Calculated properties

crystal, symmetry, system, theory, result
Mo1 N2 Zr1, #62, "oxygen substitutional on nitrogen (next to 3 Mo and 3 Zr), sublattice concentration 1/16", HSE06, substitution energy -1.2 eV
MgPdGa, P-62m, "(10-10) surface, 14.9 Å film", r²SCAN, electronic DOS in a window of about ±0.2 eV centered on the Fermi energy 0.327 states/eV per atom